r2SCAN+rVV10 predicts that Nb₅Se₈ (space group C2/m, monoclinic) has a Nb 4d orbital occupancy per atom of 4.2, a DOS-weighted average of E − EF over occupied Nb 4d states of -2.71 eV, a Se 4p orbital occupancy per atom of 4.3 and a DOS-weighted average of E − EF over occupied Se 4p states of -3.61 eV.
r2SCAN+U+rVV10 gives RbTlFe₂Cl₈ (space group C2/m, monoclinic) an energy offset ΔE to the next same-spin valence band of 0.00 eV.
r²SCAN predicts that CaPtSn2 (space group P21/m) has an absorption cross section per particle volume (C_abs/V) for a small sphere immersed in water, 400 to 700 nm of 19 μm²/μm³ and an absorption cross section per particle volume (C_abs/V) for a small sphere immersed in water, 700 to 1350 nm of 8.4 μm²/μm³.
r²SCAN predicts that LaYPtCu (space group Amm2) has a D(EF) of 0.75 per eV per atom.
r²SCAN predicts that Mg₆GaGe₂ (space group Immm, orthorhombic) has an ωp of 3.30 eV, a vF,rms of 5.99 ×10⁵ m/s, a bulk resistivity × electron mean free path of 28.6 ×10⁻¹⁶ Ω m², a plasma frequency along the direction where it is lowest of 3.12 eV, a maximum Drude plasma frequency of 3.57 eV and a ρλ product along the best axis of 24.9 ×10⁻¹⁶ Ω m².
r2SCAN+rVV10 gives MnTa₂Se₆ (space group C2/m, monoclinic) an elastic constant C44 of 44.7 GPa, an elastic constant C55 of 27.2 GPa, an elastic constant C66 of 19.0 GPa, an elastic constant C15 of 6.4 GPa, an elastic constant C25 of 1.5 GPa and an elastic constant C35 of 22.5 GPa.
r2SCAN+rVV10 predicts that C7H6Cl4N2O2 (space group Cc) has a ΔHf of -0.34 eV atom⁻¹.
r2SCAN+rVV10 gives RbIBr₃ (space group Pmmn, orthorhombic) a D(EF) of 0.098 per eV per atom.